DFT results

Formula	Space group	System	Functional	Bond length r(C–S) at the defect centre (64-site cell, one-point Brillouin-zone sampling) [Å]
diamond cubic Si	Fd-3m	S on Si's site next to interstitial C, charge +1, Cs symmetry	PBEsol at r2SCAN's lattice	1.735